MoW4Nb3(110) in P4mm, 4.5 Å film
functional: PBEsol
specific surface energy: 3.04 J m⁻²